{"formula": "La2PSe", "sg": "P4/mmm", "xc": "DFT-r2SCAN", "basal-plane resistivity scaling figure of merit (ρ0λ) [10⁻¹⁶ Ω m²]": 20.13, "ρλ product along [001] [10⁻¹⁶ Ω m²]": 20.73}
{"formula": "Ti2PtLiIn2", "sg": "P-6m2", "xc": "DFT-PBEsol", "basal-plane resistivity scaling figure of merit (ρ0λ) [10⁻¹⁶ Ω m²]": 33.49, "ρλ product along [001] [10⁻¹⁶ Ω m²]": 5.628, "Voigt-Reuss-Hill Poisson ratio ν_VRH": 0.333, "longitudinal sound speed in the polycrystalline material [km/s]": 4.488, "aggregate shear-wave velocity VS [km/s]": 2.248, "θD from the mean sound velocity [K]": 291.9}
{"formula": "D022 VNi3", "xc": "DFT-PBEsol", "basal-plane resistivity scaling figure of merit (ρ0λ) [10⁻¹⁶ Ω m²]": 12.05, "ρλ product along [001] [10⁻¹⁶ Ω m²]": 11.42}
{"formula": "V2ZnN", "sg": "R-3m", "case": "lattice fixed to that of Ti2ZnN", "xc": "DFT-r2SCAN", "basal-plane resistivity scaling figure of merit (ρ0λ) [10⁻¹⁶ Ω m²]": 13.51, "ρλ product along [001] [10⁻¹⁶ Ω m²]": 10.06}
{"formula": "HfPtS2", "sg": "R-3m", "xc": "DFT-r2SCAN", "basal-plane resistivity scaling figure of merit (ρ0λ) [10⁻¹⁶ Ω m²]": 20.75, "ρλ product along [001] [10⁻¹⁶ Ω m²]": 16.53}
{"formula": "B11 TiAu", "sg": "P4/nmm", "xc": "DFT-PBEsol", "basal-plane resistivity scaling figure of merit (ρ0λ) [10⁻¹⁶ Ω m²]": 11.23, "ρλ product along [001] [10⁻¹⁶ Ω m²]": 26.04}
{"formula": "TaZrC", "sg": "P3m1", "xc": "r2SCAN+rVV10", "basal-plane resistivity scaling figure of merit (ρ0λ) [10⁻¹⁶ Ω m²]": 8.671, "ρλ product along [001] [10⁻¹⁶ Ω m²]": 8.851}
{"formula": "NbNi2Ga", "sg": "P4/mmm", "xc": "DFT-r2SCAN", "basal-plane resistivity scaling figure of merit (ρ0λ) [10⁻¹⁶ Ω m²]": 6.482, "ρλ product along [001] [10⁻¹⁶ Ω m²]": 11.21}
{"formula": "B1 zirconium mononitride", "case": "+1.5% [111] uniaxial strain", "xc": "DFT-r2SCAN", "basal-plane resistivity scaling figure of merit (ρ0λ) [10⁻¹⁶ Ω m²]": 6.923, "ρλ product along [001] [10⁻¹⁶ Ω m²]": 6.717, "E_strain [meV atom⁻¹]": 2.825, "axial stress under uniaxial loading (tensile positive) [GPa]": 4.968}
{"formula": "Y3PdCu2", "sg": "P4/mmm", "xc": "DFT-PBEsol", "basal-plane resistivity scaling figure of merit (ρ0λ) [10⁻¹⁶ Ω m²]": 9.921, "ρλ product along [001] [10⁻¹⁶ Ω m²]": 14.12, "Voigt-Reuss-Hill Poisson ratio ν_VRH": 0.315, "longitudinal sound speed in the polycrystalline material [km/s]": 4.401, "aggregate shear-wave velocity VS [km/s]": 2.287, "θD from the mean sound velocity [K]": 279.1}
{"formula": "LaPdGaSi", "sg": "R3m", "xc": "DFT-r2SCAN", "basal-plane resistivity scaling figure of merit (ρ0λ) [10⁻¹⁶ Ω m²]": 13.90, "ρλ product along [001] [10⁻¹⁶ Ω m²]": 26.38}
{"formula": "La2AuSb", "sg": "P4/mmm", "xc": "DFT-r2SCAN", "basal-plane resistivity scaling figure of merit (ρ0λ) [10⁻¹⁶ Ω m²]": 19.27, "ρλ product along [001] [10⁻¹⁶ Ω m²]": 17.63}
{"formula": "BaAgZn2", "sg": "R3m", "xc": "DFT-r2SCAN", "basal-plane resistivity scaling figure of merit (ρ0λ) [10⁻¹⁶ Ω m²]": 11.83, "ρλ product along [001] [10⁻¹⁶ Ω m²]": 39.48}
{"formula": "body-centered cubic lithium metal", "case": "-1.2% [001] uniaxial strain", "xc": "DFT-PBEsol", "basal-plane resistivity scaling figure of merit (ρ0λ) [10⁻¹⁶ Ω m²]": 9.426, "ρλ product along [001] [10⁻¹⁶ Ω m²]": 9.407, "E_strain [meV atom⁻¹]": -0.022, "axial stress under uniaxial loading (tensile positive) [GPa]": 0.044}
{"formula": "AuZn2Al", "sg": "I-4m2", "xc": "DFT-r2SCAN", "basal-plane resistivity scaling figure of merit (ρ0λ) [10⁻¹⁶ Ω m²]": 7.606, "ρλ product along [001] [10⁻¹⁶ Ω m²]": 6.887}
{"formula": "SrYPt2Ga2", "sg": "P-3m1", "xc": "DFT-PBEsol", "basal-plane resistivity scaling figure of merit (ρ0λ) [10⁻¹⁶ Ω m²]": 10.09, "ρλ product along [001] [10⁻¹⁶ Ω m²]": 25.62, "Voigt-Reuss-Hill Poisson ratio ν_VRH": 0.345, "longitudinal sound speed in the polycrystalline material [km/s]": 3.623, "aggregate shear-wave velocity VS [km/s]": 1.762, "θD from the mean sound velocity [K]": 212.3}
{"formula": "BaPdZn2", "sg": "R-3m", "case": "on the lattice of BaCuZn2", "xc": "DFT-r2SCAN", "basal-plane resistivity scaling figure of merit (ρ0λ) [10⁻¹⁶ Ω m²]": 11.56, "ρλ product along [001] [10⁻¹⁶ Ω m²]": 28.11}
{"formula": "hcp lutetium", "xc": "DFT-r2SCAN", "basal-plane resistivity scaling figure of merit (ρ0λ) [10⁻¹⁶ Ω m²]": 15.44, "ρλ product along [001] [10⁻¹⁶ Ω m²]": 5.933}
{"formula": "ruthenium monoboride (RuB)", "sg": "I4_1md", "xc": "DFT-r2SCAN", "basal-plane resistivity scaling figure of merit (ρ0λ) [10⁻¹⁶ Ω m²]": 9.749, "ρλ product along [001] [10⁻¹⁶ Ω m²]": 10.15, "relative total energy (P-6m2 phase taken as zero) [meV atom⁻¹]": 78.49}
{"formula": "TaNi", "sg": "P4/mmm", "xc": "r2SCAN+rVV10", "basal-plane resistivity scaling figure of merit (ρ0λ) [10⁻¹⁶ Ω m²]": 5.390, "ρλ product along [001] [10⁻¹⁶ Ω m²]": 6.405}
{"formula": "NbV2C2", "sg": "R-3m", "xc": "DFT-PBEsol", "basal-plane resistivity scaling figure of merit (ρ0λ) [10⁻¹⁶ Ω m²]": 10.48, "ρλ product along [001] [10⁻¹⁶ Ω m²]": 9.641, "Voigt-Reuss-Hill Poisson ratio ν_VRH": 0.266, "longitudinal sound speed in the polycrystalline material [km/s]": 8.034, "aggregate shear-wave velocity VS [km/s]": 4.540, "θD from the mean sound velocity [K]": 677.9}
{"formula": "CaAg2Ga", "sg": "R-3m", "xc": "DFT-r2SCAN", "basal-plane resistivity scaling figure of merit (ρ0λ) [10⁻¹⁶ Ω m²]": 11.30, "ρλ product along [001] [10⁻¹⁶ Ω m²]": 16.39}
{"formula": "VSiSb", "sg": "P4/nmm", "xc": "DFT-PBEsol", "basal-plane resistivity scaling figure of merit (ρ0λ) [10⁻¹⁶ Ω m²]": 41.02, "ρλ product along [001] [10⁻¹⁶ Ω m²]": 52.36, "Voigt-Reuss-Hill Poisson ratio ν_VRH": 0.180, "longitudinal sound speed in the polycrystalline material [km/s]": 6.528, "aggregate shear-wave velocity VS [km/s]": 4.079, "θD from the mean sound velocity [K]": 530.6}
{"formula": "PdCuSb2", "sg": "P-3m1", "case": "on the lattice of PdAuSb2", "xc": "DFT-r2SCAN", "basal-plane resistivity scaling figure of merit (ρ0λ) [10⁻¹⁶ Ω m²]": 11.37, "ρλ product along [001] [10⁻¹⁶ Ω m²]": 16.48}
{"formula": "HfZrCN", "sg": "R3m", "xc": "DFT-r2SCAN", "basal-plane resistivity scaling figure of merit (ρ0λ) [10⁻¹⁶ Ω m²]": 10.37, "ρλ product along [001] [10⁻¹⁶ Ω m²]": 11.34}
{"formula": "CaIrGaSi", "sg": "R3m", "case": "lattice fixed to that of CaIrGaAl", "xc": "DFT-PBEsol", "basal-plane resistivity scaling figure of merit (ρ0λ) [10⁻¹⁶ Ω m²]": 11.95, "ρλ product along [001] [10⁻¹⁶ Ω m²]": 18.03}
{"formula": "MgLa2", "sg": "I4/mmm", "xc": "DFT-PBEsol", "basal-plane resistivity scaling figure of merit (ρ0λ) [10⁻¹⁶ Ω m²]": 10.33, "ρλ product along [001] [10⁻¹⁶ Ω m²]": 16.16}
{"formula": "Ti2BTe", "sg": "R-3m", "case": "lattice fixed to that of Hf2BTe", "xc": "DFT-PBEsol", "basal-plane resistivity scaling figure of merit (ρ0λ) [10⁻¹⁶ Ω m²]": 10.24, "ρλ product along [001] [10⁻¹⁶ Ω m²]": 53.67}
{"formula": "Mo3AsP2", "sg": "P-6m2", "xc": "DFT-PBEsol", "basal-plane resistivity scaling figure of merit (ρ0λ) [10⁻¹⁶ Ω m²]": 12.02, "ρλ product along [001] [10⁻¹⁶ Ω m²]": 9.475, "Voigt-Reuss-Hill Poisson ratio ν_VRH": 0.253, "longitudinal sound speed in the polycrystalline material [km/s]": 7.087, "aggregate shear-wave velocity VS [km/s]": 4.074, "θD from the mean sound velocity [K]": 550.4}
{"formula": "BaPdSiGe2", "sg": "I4mm", "xc": "DFT-PBEsol", "basal-plane resistivity scaling figure of merit (ρ0λ) [10⁻¹⁶ Ω m²]": 13.38, "ρλ product along [001] [10⁻¹⁶ Ω m²]": 19.27, "Voigt-Reuss-Hill Poisson ratio ν_VRH": 0.275, "longitudinal sound speed in the polycrystalline material [km/s]": 4.606, "aggregate shear-wave velocity VS [km/s]": 2.565, "θD from the mean sound velocity [K]": 311.0}
{"formula": "Pt2CuAl", "sg": "P4mm", "xc": "DFT-PBEsol", "basal-plane resistivity scaling figure of merit (ρ0λ) [10⁻¹⁶ Ω m²]": 10.07, "ρλ product along [001] [10⁻¹⁶ Ω m²]": 35.00}
{"formula": "calcium diazenide (CaN2)", "sg": "I4/mmm", "case": "lattice fixed to that of SrN2", "xc": "DFT-r2SCAN", "basal-plane resistivity scaling figure of merit (ρ0λ) [10⁻¹⁶ Ω m²]": 16.11, "ρλ product along [001] [10⁻¹⁶ Ω m²]": 7.704}